Pt8Ni2ZnHg (I4/mmm) by SevenNet-0 (machine-learned potential) -> cell volume per atom 15 Å^3/atom